InGaZnO$_{4}$ in a low-density amorphous state at 4.75 g/cm³, O atom (bonded to 3 Zn at 1.85 to 1.91 Å), defect-free, quenched sample 7 by HSE06 on r²SCAN geometries (remark: such values missed their lab check; a learned potential made the glass) => C_Q(¹⁷O) 4.27 MHz
amorphous phase of In-Ga-Zn-O with 2:2:1 cation stoichiometry, O atom (bonded to 1 In and 2 Ga; 4.00 Å from the defect) at interstitial H (charge -1; as H on metal; nearest metals In at 2.0 Å, Ga at 2.1 Å, In at 2.2 Å, Ga at 2.6 Å and Ga at 3.0 Å) by LAK on r²SCAN geometries (remark: such values missed their lab check; a learned potential made the glass; usually not the lowest form at this charge) => C_Q(¹⁷O) -4.20 MHz
amorphous phase of In-Ga-Zn-O with 1:1:4 cation stoichiometry, O atom (bonded to 1 In and 3 Zn; 3.99 Å from the defect) at an O vacancy (charge +2; the missing O was bonded to 1 In, 1 Ga and 1 Zn; nearest metals Ga at 1.9 Å, In at 2.1 Å, Zn at 2.3 Å, Zn at 3.2 Å and Zn at 3.3 Å) by HSE06 on r²SCAN geometries (remark: such values missed their lab check; a learned potential made the glass; includes a lasting rearrangement of the glass) => C_Q(¹⁷O) 3.20 MHz
amorphous phase of In-Ga-Zn-O with 1:4:1 cation stoichiometry, O atom (bonded to 1 In, 2 Ga and 1 Zn at 1.90 to 2.32 Å), defect-free, quenched sample 1 by DFT (r2SCAN) (remark: such values missed their lab check; a learned potential made the glass) => C_Q(¹⁷O) 4.05 MHz, electric-field-gradient (EFG) asymmetry η 0.78
amorphous phase of In-Ga-Zn-O with 4:2:3 cation stoichiometry, O atom (bonded to 1 In and 2 Ga at 1.91 to 2.14 Å), defect-free, quenched sample 5 by LAK on r²SCAN geometries (remark: such values missed their lab check; a learned potential made the glass) => C_Q(¹⁷O) 3.59 MHz
amorphous oxide of In and Ga in the atomic ratio 1:2, O atom (neighbours Ga at 1.82 Å (which has 4 O), Ga at 1.87 Å (5 O), Ga at 2.10 Å (5 O); 2.42 Å from the defect) at an O vacancy holding one H (charge -1; as H on metal; the missing O was bonded to 4 Ga; nearest metals Ga at 1.7 Å, Ga at 2.0 Å, Ga at 2.2 Å, Ga at 2.2 Å and Ga at 3.3 Å) by DFT (r2SCAN) (remark: such values missed their lab check; a learned potential made the glass; it may ionize in a larger cell; metals trap two of the electrons, and in HSE06 such forms are almost never as stable as charge +1) => C_Q(¹⁷O) 6.25 MHz, electric-field-gradient (EFG) asymmetry η 0.22
amorphous oxide of In and Zn in the atomic ratio 1:1, O atom (bonded to 3 In and 1 Zn; 3.74 Å from the defect) at an O vacancy (charge 0; the missing O was bonded to 2 In and 3 Zn; nearest metals Zn at 1.7 Å, In at 2.0 Å, Zn at 2.2 Å, Zn at 2.6 Å and In at 2.6 Å) by LAK on r²SCAN geometries (remark: such values missed their lab check; a learned potential made the glass; the sign means little, as η is near 1) => C_Q(¹⁷O) 2.27 MHz
amorphous phase of In-Ga-Zn-O with 1:2:1 cation stoichiometry, O atom (bonded to 1 Ga and 2 Zn at 1.83 to 2.00 Å), defect-free, quenched sample 4 by HSE06 on r²SCAN geometries (remark: such values missed their lab check; a learned potential made the glass) => C_Q(¹⁷O) 4.19 MHz
amorphous phase of In-Ga-Zn-O with 5:1:3 cation stoichiometry, O atom (bonded to 1 In, 1 Ga and 2 Zn; 3.16 Å from the defect) at interstitial H (charge -1; as a hydroxyl; nearest metals Zn at 2.7 Å, In at 2.8 Å, In at 2.8 Å, In at 2.8 Å and Zn at 2.9 Å) by DFT (r2SCAN) (remark: such values missed their lab check; a learned potential made the glass; it may ionize in a larger cell; metals trap two of the electrons, and in HSE06 such forms are almost never as stable as charge +1; includes a lasting rearrangement of the glass) => C_Q(¹⁷O) 2.38 MHz, electric-field-gradient (EFG) asymmetry η 0.48
amorphous phase of In-Ga-Zn-O with 4:1:1 cation stoichiometry, O atom (bonded to 4 In; 2.76 Å from the defect) at an O vacancy (charge 0; the missing O was bonded to 3 In and 1 Zn; nearest metals In at 1.9 Å, In at 2.0 Å, In at 2.4 Å, Zn at 2.7 Å and Ga at 3.6 Å) by LAK on r²SCAN geometries (remark: such values missed their lab check; a learned potential made the glass; it may ionize in a larger cell) => C_Q(¹⁷O) -2.49 MHz
amorphous phase of In-Ga-Zn-O with 2:1:2 cation stoichiometry, O atom (bonded to 2 In, 1 Ga and 1 Zn; 3.00 Å from the defect) at interstitial H (charge +1; as a hydroxyl; nearest metals In at 2.6 Å, Zn at 2.7 Å, In at 2.7 Å, In at 2.7 Å and In at 2.8 Å) by DFT (r2SCAN) (remark: such values missed their lab check; a learned potential made the glass) => C_Q(¹⁷O) -1.68 MHz, electric-field-gradient (EFG) asymmetry η 0.51
amorphous phase of In-Ga-Zn-O with 5:1:6 cation stoichiometry, O atom (bonded to 2 In and 2 Zn; 2.27 Å from the defect) at interstitial H (charge +1; as a hydroxyl; nearest metals Zn at 2.3 Å, In at 2.4 Å, In at 2.5 Å, Zn at 2.6 Å and In at 3.0 Å) by HSE06 on r²SCAN geometries (remark: such values missed their lab check; a learned potential made the glass) => C_Q(¹⁷O) 1.15 MHz
amorphous In-Ga-Zn oxide (In:Ga:Zn = 1:3:6), O atom (bonded to 1 Ga and 3 Zn; 2.88 Å from the defect) at interstitial H (charge -1; as a hydroxyl; nearest metals Zn at 2.3 Å, Zn at 2.4 Å, Ga at 2.4 Å, Zn at 2.7 Å and Zn at 2.9 Å) by HSE06 on r²SCAN geometries (remark: such values missed their lab check; a learned potential made the glass; metals trap two of the electrons, and in HSE06 such forms are almost never as stable as charge +1) => C_Q(¹⁷O) 3.00 MHz
In$_{2}$O$_{3}$ in the amorphous state, O atom (bonded to 4 In at 2.08 to 2.36 Å), defect-free, quenched sample 2 by LAK on r²SCAN geometries (remark: such values missed their lab check; a learned potential made the glass) => C_Q(¹⁷O) 2.31 MHz
amorphous phase of In-Ga-Zn-O with 3:1:2 cation stoichiometry, O atom (bonded to 1 In and 2 Zn; 3.61 Å from the defect) at interstitial H (charge -1; as a hydroxyl; nearest metals Zn at 2.4 Å, Zn at 2.4 Å, Zn at 2.5 Å, In at 2.8 Å and In at 2.9 Å) by LAK on r²SCAN geometries (remark: such values missed their lab check; a learned potential made the glass; metals trap two of the electrons, and in HSE06 such forms are almost never as stable as charge +1) => C_Q(¹⁷O) 2.48 MHz
amorphous Ga-Zn oxide (Ga:Zn = 5:1), O atom (bonded to 2 Ga at 1.77 to 1.79 Å), defect-free, quenched sample 2 by HSE06 on r²SCAN geometries (remark: such values missed their lab check; a learned potential made the glass) => C_Q(¹⁷O) -5.29 MHz